Computed values

Calculations on the reaction Ru(dmpd)2* → Ru(dmpd)* + dmpd* on Ru(0001) precovered with 5.0 O per nm² (1.59 nm² cell, dmpd: 2,4-dimethylpentadienyl) with harmonic transition-state theory on RPBE//rev-vdW-DF2 (remark: DFT didn't follow the whole path; may be too fast, as any rise to the separated fragments isn't counted; the reactant is unbound in this method, so this means little) yield a log10 of the forward rate constant in s⁻¹ at 200 °C of 2.7, a log10 of the forward rate constant in s⁻¹ at 300 °C of 4.4 and a log10 of the forward rate constant in s⁻¹ at 400 °C of 5.6.

Calculations on the Ca_Al-C_Al associate in alpha-aluminium oxide (charge -1, spin 1/2, about C1 symmetry, nucleus: O with 1 C at 1.35 Å and 2 Al at 1.89 to 2.08 Å, 1.35 Å from the atom with the most spin) with HSE06 yield an isotropic ¹⁷O hyperfine constant A_iso of -38.9 MHz, a uniaxial hyperfine constant b of the oxygen-17 nucleus (A∥ = a + 2b) of -12.7 MHz, an eQV_zz/h at the ¹⁷O nucleus of -8.22 MHz, a nuclear quadrupole coupling asymmetry η of 0.59, a spin density integrated over the atom's Voronoi cell of 0.065 electrons and a l = 0 projected spin population in the atom's PAW sphere of 0.004 electrons.

With HSE06, we obtain for a Si vacancy near the interface of HfO2/SiO2 on Si0.75Ge0.25(001) strained to Si (1.7 Å into the Si0.75Ge0.25 from interface 1, the upper (001) face of Si0.75Ge0.25 against SiO2, at a site bonded to 1 Ge + 3 Si) (remark: one site in one model; shallow levels aren't counted; a nearby site is lower; a lower state of another sort isn't counted; includes a wider rearrangement of the stack) a stable defect charge state at EF = EC of Si₀.₇₅Ge₀.₂₅ of -2 e.

With r2SCAN, we obtain for Hf-doped Zn₂SnO₄ (P₄₁₂₂), 12.5% Hf_Zn, 3.1×10²¹ cm⁻³ (periodic array of neutral dopants, site beside 6 O, at the undoped r2SCAN lattice, site symmetry 1, no spin-orbit coupling) (remark: not checked against measurements; another form is close in energy, and other methods may prefer it) an Ev(doped) − Ev(undoped) for the lowest sublevel of the split edge of -0.219 eV, a lowest-sublevel spectral weight of the split valence band edge Ev of 11 %, a valence band edge shift due to doping (second split component from the bottom) of -0.158 eV, a spectral weight w of the second-lowest-lying state split from the VB edge of 8 %, a change on doping of the energy of the third-lowest level split off the valence band edge of -0.054 eV and a spectral weight of the third-lowest level into which the valence band edge splits of 9 %.

Calculations on Zr-substituted 2H-MoTe₂ (P63/mmc, 4.17% of Mo replaced, N_Zr = 5.4×10²⁰ cm⁻³) (bulk layered crystal, periodic array of neutral dopants, at the undoped r2SCAN+rVV10 lattice, site symmetry mm2, no spin-orbit coupling) with TASK on r2SCAN+rVV10 geometries (remark: not checked against measurements; another form is close in energy, and other methods may prefer it) yield a change in energy with doping of the lowest level split from the top of the valence band, for minority spin of -0.291 eV, a spectral weight of the lowest sublevel of the split VB edge for minority spin of 20 %, a change in energy with doping of the next-to-lowest level split from the top of the valence band, for minority spin of -0.136 eV, a VBM spectral weight in the second lowest of its split levels (minority spin) of 7 %, a doping-induced shift of the third-lowest split valence-band-edge level in the minority-spin channel of 0.047 eV and a spectral weight, third-lowest split VBM level, minority spin of 35 %.

Calculations on interstitial Os in Pd2Si (P-62m) with optB86b-vdW on r2SCAN geometries (remark: not checked against measurements; it pushes an atom of Pd off its site) yield a solution energy of Os relative to bulk Os of 1.85 eV.

Calculations on polar orthorhombic (Pca21) HfO2 with Mg on 3.12% of the cation sites, compensating vacancies on 1.56% of the O sites and uncompensated vacancies on 1.56% of the O sites (stress-free, one quasi-random Hf31MgO62 cell, uniform polarization reversal with oxygen crossing the cation planes, through Pbcm) with r2SCAN (remark: not checked against measurements) yield a ferroelectric switching barrier of 171.4 meV per formula unit, a total energy change on polarization reversal with the dopant configuration frozen of 10.0 meV per formula unit and a ferroelectric polarization Ps along c, half of the total reversal 2P_s of 68.0 μC/cm2.

With LAK on r2SCAN geometries, we obtain for GaN (P63mc) with Zr on 6.25% of the Ga sites (2.7×10²¹ cm⁻³) (periodic array of neutral dopants, at the undoped r2SCAN lattice, no spin-orbit coupling) (remark: not checked against measurements; one dopant per cell can't show mixed charge states; dopant states pin the Fermi level, so the carrier count is an estimate) a number of free electrons donated by each dopant atom of 0.62.

Calculations on an O atom (bonded to 2 In and 2 Zn; 2.56 Å from the defect) at an O vacancy holding one H (charge -1; as H on metal; the missing O was bonded to 1 In and 3 Zn; nearest metals In at 1.5 Å, Zn at 1.8 Å, Zn at 1.9 Å, Zn at 2.2 Å and In at 3.3 Å) in amorphous oxide of In and Zn in the atomic ratio 1:3 with LAK on r2SCAN geometries (remark: such values missed their lab check; a learned potential made the glass; it may ionize in a larger cell; metals trap two of the electrons, and in HSE06 such forms are almost never as stable as charge +1) yield a NQCC C_Q for ¹⁷O of -1.56 MHz.

Calculations on the Se_Si-Al_Si associate in silicon (charge 0, spin 1/2, about C3v symmetry, nucleus: Si with 4 Si at 2.36 Å, 4.5 Å from the atom with the most spin, mean of 3 alike) with HSE06 (remark: probably depends on the cell's size; the isotropic part lacks core polarization) yield a ²⁹Si HFC Axx (principal value of smallest magnitude) of -8.57 MHz, a median-magnitude eigenvalue of A(²⁹Si) of -8.73 MHz and a largest-magnitude principal component of A(²⁹Si) of -8.80 MHz.

With harmonic transition-state theory on rev-vdW-DF2, we obtain for CH₃CH₂OH(ads) → CH₃CH₂O(ads) + H(ads) on Mo(110) at a CH₂CHCHCH₂ precoverage of 1.8 nm⁻² (1.12 nm² cell) (remark: this method missed its lab check on clean surfaces' barriers; the layer has a lower arrangement that the search missed) a log10 of the forward rate constant in s⁻¹ at 200 °C of 12.3, a log10 of the forward rate constant in s⁻¹ at 300 °C of 12.5, a log10 of the forward rate constant in s⁻¹ at 400 °C of 12.6 and a log10 of the backward rate constant in site⁻¹ s⁻¹ at 300 °C and unit coverages of -3.5.

Calculations on Ag (Fm-3m) (in tension along [100], other stresses relaxed) with r2SCAN (remark: past the first instability in r2SCAN) yield a lateral strain ε_lat parallel to [010] at 27.5% axial extension of -6.1 %, a lateral strain ε_lat parallel to [010] at 30% axial extension of -6.2 %, a lateral strain ε_lat parallel to [010] at 32.5% axial extension of -6.4 %, a lateral strain ε_lat parallel to [010] at 35% axial extension of -6.6 %, a lateral strain ε_lat parallel to [010] at 37.5% axial extension of -6.7 % and a lateral strain ε_lat parallel to [010] at 40% axial extension of -6.8 %.